{"compound": "Ga4TeSe3", "space_group": "#10", "system": "nanosheet, 2 layers thick", "method": "r²SCAN+D3(BJ)", "conduction band minimum below the vacuum level [eV]": 3.96}